{"compound": "FePt2Zn", "space_group": "I4/mmm, tetragonal", "method": "DFT-HSE06", "theoretical band gap [eV]": 0.00}
{"compound": "Hg6Cd11SnSe6S12", "space_group": "P1, triclinic", "system": "spin polarization neglected", "method": "r²SCAN+rVV10", "volume [Å³ per atom]": 26.3}
{"compound": "D022 TaGa3", "method": "r²SCAN+rVV10", "magnetic moment [μB per atom]": 0.00}
{"compound": "Li3Zn2SbO6", "space_group": "C2/m, monoclinic", "method": "DFT-HSE06", "theoretical band gap [eV]": 4.57}
{"compound": "NiAl3Si2O10", "space_group": "Pca2_1, orthorhombic", "method": "DFT-r2SCAN", "remark": "the magnetic order is undecided", "largest atomic moment [μB]": 0.91, "magnetisation [T]": 0.07, "lead of parallel spins over the best other order [meV per magnetic atom]": 0.0}
{"compound": "Ir28Zn28B", "space_group": "C2/m, monoclinic", "method": "DFT-r2SCAN", "volume [Å³ per atom]": 13.8}
{"compound": "Sr2HfO4", "space_group": "Pbca, orthorhombic", "method": "DFT-r2SCAN", "bulk modulus [GPa]": 130}
{"compound": "Cu4Te2SeF", "space_group": "I-42m, tetragonal", "method": "DFT-r2SCAN", "magnetic moment [μB per atom]": 0.00}
{"compound": "TiRuCl7", "space_group": "Pnn2", "method": "DFT-r2SCAN", "volume [Å³ per atom]": 26.2}
{"compound": "Ca3Tm2Ge3O12", "space_group": "Ia-3d", "method": "DFT-HSE06", "remark": "4f levels left out", "theoretical band gap [eV]": 5.28}
{"compound": "HfPt6Sn", "space_group": "P4/mmm, tetragonal", "method": "DFT-r2SCAN", "theoretical band gap [eV]": 0.00}
{"compound": "W4Mo4Re3Si22", "space_group": "C2/m, monoclinic", "system": "compare: mixture", "method": "RPBE against the same mixture relaxed again", "energy in RPBE above the mixture of its competing phases [meV per atom]": 30}
{"compound": "Ni5Pd2", "space_group": "Ibam", "method": "DFT-r2SCAN", "density [g/cm³]": 9.87, "energy above competing phases [meV/atom]": 113, "cohesive energy [eV/atom]": 4.39, "states at Fermi level [per eV per atom]": 1.08}
{"compound": "HfTi3Ru4", "space_group": "Im-3m, cubic", "system": "(211) face", "method": "DFT-r2SCAN", "surface energy [J/m²]": 2.85}
{"compound": "Rh5AgSn2", "space_group": "C2/m, monoclinic", "method": "DFT-r2SCAN", "magnetic moment [μB per atom]": 0.00}
{"compound": "LiIn2AsSe2", "space_group": "I-4m2, tetragonal", "method": "r²SCAN+rVV10", "density [g/cm³]": 4.89, "energy above competing phases [meV/atom]": 8, "cohesive energy [eV/atom]": 3.36}
{"compound": "Bi4Cu4O4S5", "space_group": "I4/mmm, tetragonal", "method": "r²SCAN+rVV10", "surface energy of the lowest termination of the easiest face [J/m²]": 0.23, "work function of the lowest termination of the easiest face [eV]": 6.34}
{"compound": "LuYGe2", "space_group": "Amm2", "method": "DFT-r2SCAN", "magnetic moment [μB per atom]": 0.00}
{"compound": "Al2BN3", "space_group": "Cmc21", "method": "DFT-r2SCAN", "density [g/cm³]": 3.39, "energy above competing phases [meV/atom]": 192, "cohesive energy [eV/atom]": 5.98}
{"compound": "Cs18Ti4O17", "space_group": "P-1", "method": "DFT-r2SCAN", "formation energy [eV per atom]": -2.12}
{"compound": "NaTa7Nb2C9", "space_group": "P2/m, monoclinic", "method": "DFT-r2SCAN", "bulk modulus [GPa]": 265}
{"compound": "chalcopyrite GaAlP2", "method": "HSE06+D3", "volume [Å³ per atom]": 19.8}
{"compound": "PaCoSi", "space_group": "Pnma, orthorhombic", "method": "DFT-r2SCAN", "volume [Å³ per atom]": 17.1}
{"compound": "Y3NbO7", "space_group": "I2_13, cubic", "method": "DFT-HSE06", "theoretical least direct gap [eV]": 4.81, "theoretical band gap with spin-orbit coupling [eV]": 4.77}